| Crystal | Symmetry | System | Functional | Remark | Result |
|---|---|---|---|---|---|
| TiB<sub>2</sub> (titanium diboride) | P6/mmm | interstitial C, in 1 bar CH<sub>4</sub> + 1 bar H<sub>2</sub>, provided no compound precipitates | r²SCAN+rVV10 on rescaled r²SCAN geometries | not checked against measurements | log10 of the solubility in C atoms per host atom (100 °C) -90.8; log10 of the solubility in C atoms per host atom (400 °C) -47.8; log10 of the solubility in C atoms per host atom (800 °C) -27.6 |
| Al1 N1 Ti2 | P6<sub>3</sub>/mmc | interstitial C, C pushes one N aside and takes its lattice position, CH<sub>4</sub>/H<sub>2</sub> atmosphere at 1 bar of each gas, barring compound formation | PBEsol on rescaled r²SCAN geometries | not checked against measurements; the lowest interstitial has a host atom off its site, which may take a high barrier to reach; in the undisturbed crystal it would dissolve less, bind to vacancies more strongly and perhaps move faster; beyond the dilute limit, so only a formal value | log10 of the solubility in C atoms per host atom (800 °C) -1.8 |